{"formula": "Cd3ZnSe2Te2", "sg": "Amm2", "case": "neutral Te-on-Zn antisite, 32-atom cell, from the pure elements", "xc": "DFT-HSE06", "remark": "doubtful: it includes the strain energy of another functional's geometry", "defect formation enthalpy ΔHf [eV]": 3.01}
{"formula": "La2IrNi4Sb3", "sg": "P-4m2, tetragonal", "case": "neutral Ni_{Sb} (4-fold site), 30-atom supercell, elemental reference states", "xc": "r²SCAN+rVV10", "remark": "doubtful: it includes the strain energy of another functional's geometry", "defect formation enthalpy ΔHf [eV]": 1.62}
{"formula": "Sn6Ge7Si3", "sg": "Pm, monoclinic", "case": "neutral Si_{i}, 32-atom supercell, elemental reference states", "xc": "SCAN", "remark": "doubtful: it includes the strain energy of another functional's geometry", "defect formation enthalpy ΔHf [eV]": 2.16}
{"formula": "Hf4ZrS8Te2", "sg": "P3m1, trigonal", "case": "neutral Zr_{Hf} (site 4 of 4), 45-atom supercell, elemental reference states", "xc": "rev-vdW-DF2", "remark": "doubtful: it includes the strain energy of another functional's geometry", "defect formation enthalpy ΔHf [eV]": -0.10}
{"formula": "Ga3Al3P4As2", "sg": "P3m1, trigonal", "case": "neutral V_{Al} (site 3 of 3), 48-atom supercell, elemental reference states", "xc": "MACE-MPA-0 (machine-learned potential)", "defect formation enthalpy ΔHf [eV]": 3.12}
{"formula": "In3Al5N6P2", "sg": "P3m1, trigonal", "case": "neutral Al_{In} (site 2 of 3), 64-atom supercell, elemental reference states", "xc": "r²SCAN+D3(BJ)", "defect formation enthalpy ΔHf [eV]": -2.85}
{"formula": "In4Ga3Te6Se", "sg": "P-1, triclinic", "case": "neutral Se_{i}, 28-atom supercell, elemental reference states", "xc": "PET-OMat-S (machine-learned potential)", "defect formation enthalpy ΔHf [eV]": 0.86}
{"formula": "Bi2InSe4I", "sg": "C2/m, monoclinic", "case": "neutral Se_{Bi}, 24-atom supercell, elemental reference states", "xc": "PET-MAD-S 1.6 (machine-learned potential)", "defect formation enthalpy ΔHf [eV]": 2.04}
{"formula": "V2Mo2Al3", "sg": "R-3m, rhombohedral", "case": "neutral Mo_{Al} (14-fold site), 28-atom supercell, elemental reference states", "xc": "MACE-MPA-0 (machine-learned potential)", "defect formation enthalpy ΔHf [eV]": 0.17}
{"formula": "Cd6SSe4Te", "sg": "Cm", "case": "neutral H interstitial, 36-atom cell, from the pure elements", "xc": "r²SCAN+D3(BJ)-ATM", "defect formation enthalpy ΔHf [eV]": 1.85}
{"formula": "InAl4P4As", "sg": "Imm2, orthorhombic", "case": "neutral In_{Al} (site 3 of 4), 30-atom supercell, elemental reference states", "xc": "r²SCAN+D3(BJ)", "defect formation enthalpy ΔHf [eV]": 0.73}
{"formula": "Mg2ScPd3", "sg": "P4/mmm, tetragonal", "case": "neutral Pd_{Mg}, 24-atom supercell, elemental reference states", "xc": "WC", "remark": "doubtful: it includes the strain energy of another functional's geometry", "defect formation enthalpy ΔHf [eV]": 0.63}
{"formula": "Mg2Au4Sn", "sg": "C2/m, monoclinic", "case": "neutral V_{Au} (next to 8 Au and 6 Mg), 42-atom supercell, elemental reference states", "xc": "r²SCAN+SOC", "remark": "doubtful: it includes the strain energy of another functional's geometry", "defect formation enthalpy ΔHf [eV]": 0.51}
{"formula": "SnGe7", "sg": "Pm, monoclinic", "case": "neutral V_{Sn} (site 1 of 2), supercell of 32 atoms, under germanium-rich conditions", "xc": "DFT-HSE06", "remark": "doubtful: it includes the strain energy of another functional's geometry", "defect formation enthalpy ΔHf [eV]": 2.91}
{"formula": "CdGa5Al5O16", "sg": "Cm, monoclinic", "case": "neutral V_{O} (site 1 of 12), 27-atom supercell, elemental reference states", "xc": "DFT-PBEsol", "defect formation enthalpy ΔHf [eV]": 3.91}
{"formula": "Pb2FeTaO6", "sg": "Amm2", "case": "neutral O vacancy (next to 2 Ta), 30-atom cell, from the pure elements", "xc": "vdW-DF", "remark": "not the ground state; doubtful: it includes the strain energy of another functional's geometry", "defect formation enthalpy ΔHf [eV]": 4.86}